{"formula": "2H-WS2 (P63/mmc) doped on the S site to As/(As + S) = 6.25% (2.3×10²¹ cm⁻³)", "case": "layered crystal in bulk form, neutral dopant superlattice, r2SCAN+rVV10 cell parameters of the undoped host, SOC excluded", "xc": "r²SCAN on r²SCAN+rVV10 geometries", "remark": "not checked against measurements", "energy of the conduction valley at 0.25 of the way from K to H relative to the band edge (undoped host) [eV]": 0.168}
{"formula": "2H-WSe2 (P63/mmc) doped on the W site to Ta/(Ta + W) = 12.5% (2.0×10²¹ cm⁻³)", "case": "layered crystal in bulk form, neutral dopant superlattice, r2SCAN+rVV10 cell parameters of the undoped host, SOC excluded", "xc": "HSE06 on r²SCAN+rVV10 geometries", "remark": "not checked against measurements", "energy of the conduction valley at 0.25 of the way from K to H relative to the band edge (undoped host) [eV]": 0.259, "change on doping in the energy of the conduction valley at 0.25 of the way from K to H relative to the band edge [eV]": 0.045, "depth of the valence valley at K below the valence band edge (undoped host) [eV]": 0.192, "change on doping in the depth of the valence valley at K below the valence band edge [eV]": 0.084}
{"formula": "2H-WS2 (P63/mmc) with Ta on 3.12% of the W sites (5.7×10²⁰ cm⁻³)", "case": "bulk layered crystal, periodic array of neutral dopants, at the undoped r2SCAN+rVV10 lattice, no spin-orbit coupling", "xc": "LAK on r²SCAN+rVV10 geometries", "remark": "not checked against measurements", "energy of the conduction valley at 0.25 of the way from K to H relative to the band edge (undoped host) [eV]": 0.163, "change on doping in the energy of the conduction valley at 0.25 of the way from K to H relative to the band edge [eV]": 0.014}
{"formula": "2H-MoSe2 (P63/mmc) with As on 1% of the Se sites (3.2×10²⁰ cm⁻³)", "case": "bulk layered crystal, periodic array of neutral dopants, at the undoped r2SCAN+rVV10 lattice, no spin-orbit coupling", "xc": "r²SCAN on r²SCAN+rVV10 geometries", "remark": "not checked against measurements", "energy of the conduction valley at 0.25 of the way from K to H relative to the band edge (undoped host) [eV]": 0.179, "change on doping in the energy of the conduction valley at 0.25 of the way from K to H relative to the band edge [eV]": -0.004, "depth of the valence valley at K below the valence band edge (undoped host) [eV]": 0.323, "change on doping in the depth of the valence valley at K below the valence band edge [eV]": -0.017}
{"formula": "2H-WS2 (P63/mmc) with a substitutional As_S density of 7.7×10²⁰ cm⁻³ (2.08% of the S sublattice)", "case": "layered crystal in bulk form, neutral dopant superlattice, r2SCAN+rVV10 cell parameters of the undoped host, SOC excluded", "xc": "TASK on r²SCAN+rVV10 geometries", "remark": "not checked against measurements", "energy of the conduction valley at 0.25 of the way from K to H relative to the band edge (undoped host) [eV]": 0.022, "change on doping in the energy of the conduction valley at 0.25 of the way from K to H relative to the band edge [eV]": 0.030}
{"formula": "2H-MoSe2 (P63/mmc) with a substitutional Ta_Mo density of 3.2×10²⁰ cm⁻³ (2% of the Mo sublattice)", "case": "layered crystal in bulk form, neutral dopant superlattice, r2SCAN+rVV10 cell parameters of the undoped host, SOC excluded", "xc": "TASK on r²SCAN+rVV10 geometries", "remark": "not checked against measurements", "energy of the conduction valley at 0.25 of the way from K to H relative to the band edge (undoped host) [eV]": 0.032, "change on doping in the energy of the conduction valley at 0.25 of the way from K to H relative to the band edge [eV]": 0.006, "depth of the valence valley at K below the valence band edge (undoped host) [eV]": 0.330, "change on doping in the depth of the valence valley at K below the valence band edge [eV]": -0.044}
{"formula": "2H-WSe2 (P63/mmc) doped on the W site to Nb/(Nb + W) = 12.5% (2.0×10²¹ cm⁻³)", "case": "layered crystal in bulk form, neutral dopant superlattice, r2SCAN+rVV10 cell parameters of the undoped host, SOC excluded", "xc": "r²SCAN on r²SCAN+rVV10 geometries", "remark": "not checked against measurements", "energy of the conduction valley at 0.25 of the way from K to H relative to the band edge (undoped host) [eV]": 0.255, "change on doping in the energy of the conduction valley at 0.25 of the way from K to H relative to the band edge [eV]": 0.053, "depth of the valence valley at K below the valence band edge (undoped host) [eV]": 0.225, "change on doping in the depth of the valence valley at K below the valence band edge [eV]": 0.048}
{"formula": "2H-WS2 (P63/mmc) with N on 1.56% of the S sites (5.7×10²⁰ cm⁻³)", "case": "bulk layered crystal, periodic array of neutral dopants, at the undoped r2SCAN+rVV10 lattice, no spin-orbit coupling", "xc": "LAK on r²SCAN+rVV10 geometries", "remark": "not checked against measurements", "energy of the conduction valley at 0.25 of the way from K to H relative to the band edge (undoped host) [eV]": 0.164, "change on doping in the energy of the conduction valley at 0.25 of the way from K to H relative to the band edge [eV]": -0.064}
{"formula": "V-substituted 2H-MoSe2 (P63/mmc, 3.12% of Mo replaced, N_V = 5.0×10²⁰ cm⁻³)", "case": "layered crystal in bulk form, neutral dopant superlattice, r2SCAN+rVV10 cell parameters of the undoped host, SOC excluded", "xc": "TASK on r²SCAN+rVV10 geometries", "remark": "not checked against measurements", "energy of the conduction valley at 0.25 of the way from K to H relative to the band edge (undoped host) [eV]": 0.033, "change on doping in the energy of the conduction valley at 0.25 of the way from K to H relative to the band edge [eV]": -0.012, "depth of the valence valley at K below the valence band edge (undoped host) [eV]": 0.330, "change on doping in the depth of the valence valley at K below the valence band edge [eV]": -0.061}
{"formula": "2H-WSe2 (P63/mmc) with a substitutional Nb_W density of 5.0×10²⁰ cm⁻³ (3.12% of the W sublattice)", "case": "layered crystal in bulk form, neutral dopant superlattice, r2SCAN+rVV10 cell parameters of the undoped host, SOC excluded", "xc": "TASK on r²SCAN+rVV10 geometries", "remark": "not checked against measurements", "energy of the conduction valley at 0.25 of the way from K to H relative to the band edge (undoped host) [eV]": 0.096, "change on doping in the energy of the conduction valley at 0.25 of the way from K to H relative to the band edge [eV]": 0.018, "depth of the valence valley at K below the valence band edge (undoped host) [eV]": 0.222, "change on doping in the depth of the valence valley at K below the valence band edge [eV]": -0.036}
{"formula": "2H-WSe2 (P63/mmc) with Re on 4.17% of the W sites (6.7×10²⁰ cm⁻³)", "case": "bulk layered crystal, periodic array of neutral dopants, at the undoped r2SCAN+rVV10 lattice, site symmetry mm2, no spin-orbit coupling", "xc": "LAK on r²SCAN+rVV10 geometries", "remark": "not checked against measurements; another form is close in energy, and other methods may prefer it", "energy of the conduction valley at 0.25 of the way from K to H relative to the band edge (undoped host) [eV]": 0.262, "depth of the valence valley at K below the valence band edge (undoped host) [eV]": 0.222, "change on doping in the depth of the valence valley at K below the valence band edge [eV]": -0.016}
{"formula": "2H-MoSe2 (P63/mmc) with Nb on 3.12% of the Mo sites (5.0×10²⁰ cm⁻³)", "case": "bulk layered crystal, periodic array of neutral dopants, at the undoped r2SCAN+rVV10 lattice, no spin-orbit coupling", "xc": "r²SCAN on r²SCAN+rVV10 geometries", "remark": "not checked against measurements", "energy of the conduction valley at 0.25 of the way from K to H relative to the band edge (undoped host) [eV]": 0.179, "change on doping in the energy of the conduction valley at 0.25 of the way from K to H relative to the band edge [eV]": 0.004, "depth of the valence valley at K below the valence band edge (undoped host) [eV]": 0.323, "change on doping in the depth of the valence valley at K below the valence band edge [eV]": -0.054}
{"formula": "2H-MoSe2 (P63/mmc) doped on the Mo site to Nb/(Nb + Mo) = 12.5% (2.0×10²¹ cm⁻³)", "case": "layered crystal in bulk form, neutral dopant superlattice, r2SCAN+rVV10 cell parameters of the undoped host, SOC excluded", "xc": "r²SCAN on r²SCAN+rVV10 geometries", "remark": "not checked against measurements", "energy of the conduction valley at 0.25 of the way from K to H relative to the band edge (undoped host) [eV]": 0.179, "change on doping in the energy of the conduction valley at 0.25 of the way from K to H relative to the band edge [eV]": 0.032, "depth of the valence valley at K below the valence band edge (undoped host) [eV]": 0.323, "change on doping in the depth of the valence valley at K below the valence band edge [eV]": 0.047}
{"formula": "2H-WS2 (P63/mmc) with a substitutional Ta_W density of 7.7×10²⁰ cm⁻³ (4.17% of the W sublattice)", "case": "layered crystal in bulk form, neutral dopant superlattice, r2SCAN+rVV10 cell parameters of the undoped host, SOC excluded", "xc": "LAK on r²SCAN+rVV10 geometries", "remark": "not checked against measurements", "energy of the conduction valley at 0.25 of the way from K to H relative to the band edge (undoped host) [eV]": 0.163, "change on doping in the energy of the conduction valley at 0.25 of the way from K to H relative to the band edge [eV]": 0.029}
{"formula": "2H-WS2 (P63/mmc) with Nb on 4.17% of the W sites (7.7×10²⁰ cm⁻³)", "case": "bulk layered crystal, periodic array of neutral dopants, at the undoped r2SCAN+rVV10 lattice, no spin-orbit coupling", "xc": "r²SCAN on r²SCAN+rVV10 geometries", "remark": "not checked against measurements", "energy of the conduction valley at 0.25 of the way from K to H relative to the band edge (undoped host) [eV]": 0.168, "change on doping in the energy of the conduction valley at 0.25 of the way from K to H relative to the band edge [eV]": 0.027}
{"formula": "2H-MoSe2 (P63/mmc) with a substitutional Re_Mo density of 3.2×10²⁰ cm⁻³ (2% of the Mo sublattice)", "case": "layered crystal in bulk form, neutral dopant superlattice, r2SCAN+rVV10 cell parameters of the undoped host, SOC excluded", "xc": "LAK on r²SCAN+rVV10 geometries", "remark": "not checked against measurements", "energy of the conduction valley at 0.25 of the way from K to H relative to the band edge (undoped host) [eV]": 0.172, "change on doping in the energy of the conduction valley at 0.25 of the way from K to H relative to the band edge [eV]": -0.007, "depth of the valence valley at K below the valence band edge (undoped host) [eV]": 0.315, "change on doping in the depth of the valence valley at K below the valence band edge [eV]": -0.004}
{"formula": "2H-WS2 (P63/mmc) with a substitutional P_S density of 5.7×10²⁰ cm⁻³ (1.56% of the S sublattice)", "case": "layered crystal in bulk form, neutral dopant superlattice, r2SCAN+rVV10 cell parameters of the undoped host, SOC excluded", "xc": "HSE06 on r²SCAN+rVV10 geometries", "remark": "not checked against measurements", "energy of the conduction valley at 0.25 of the way from K to H relative to the band edge (undoped host) [eV]": 0.119, "change on doping in the energy of the conduction valley at 0.25 of the way from K to H relative to the band edge [eV]": 0.000}
{"formula": "2H-WSe2 (P63/mmc) with N on 6.25% of the Se sites (2.0×10²¹ cm⁻³)", "case": "bulk layered crystal, periodic array of neutral dopants, at the undoped r2SCAN+rVV10 lattice, no spin-orbit coupling", "xc": "HSE06 on r²SCAN+rVV10 geometries", "remark": "not checked against measurements; its carriers are neither clearly free nor bound", "energy of the conduction valley at 0.25 of the way from K to H relative to the band edge (undoped host) [eV]": 0.260, "depth of the valence valley at K below the valence band edge (undoped host) [eV]": 0.192}
{"formula": "2H-WSe2 (P63/mmc) with Ta on 2% of the W sites (3.2×10²⁰ cm⁻³)", "case": "bulk layered crystal, periodic array of neutral dopants, at the undoped r2SCAN+rVV10 lattice, no spin-orbit coupling", "xc": "TASK on r²SCAN+rVV10 geometries", "remark": "not checked against measurements", "energy of the conduction valley at 0.25 of the way from K to H relative to the band edge (undoped host) [eV]": 0.186, "change on doping in the energy of the conduction valley at 0.25 of the way from K to H relative to the band edge [eV]": 0.000, "depth of the valence valley at K below the valence band edge (undoped host) [eV]": 0.222, "change on doping in the depth of the valence valley at K below the valence band edge [eV]": -0.025}